Simulation summary

Q: What does transition-state theory on optB88-vdW//r2SCAN+rVV10 (no better than guessing on published processes) give for the initial uptake of MoCl5 after the inhibitor butylphosphonic acid (100 Pa; a layer with a one-molecule gap in each cell wherever it stays) on clean Cu(111) vs. amorphous SiO2 with 4.1 OH/nm² (at 10 Pa precursor) (remark: r2SCAN+rVV10 missed its lab check on sticking probabilities; first steps on ideal surfaces, not a film's selectivity; one patch of a glass that a learned potential made; the limits are for a further step that takes 1 s or no time; the slab has a lower form; this approach missed its lab check on selectivity; uptake on Cu(111) is rough)?
A: The lower limit of log10 of the uptake-rate ratio Cu(111)/SiO2 at 250 °C is -9.8, the lower limit of log10 of the uptake-rate ratio Cu(111)/SiO2 at 400 °C is -11.5, the lower limit of log10 of the uptake-rate ratio Cu(111)/SiO2 at 550 °C is -12.5, the upper limit of the log10 uptake-rate ratio Cu(111)/SiO2 at 250 °C is -6.6, the upper limit of the log10 uptake-rate ratio Cu(111)/SiO2 at 400 °C is -6.1 and the upper limit of the log10 uptake-rate ratio Cu(111)/SiO2 at 550 °C is -5.7.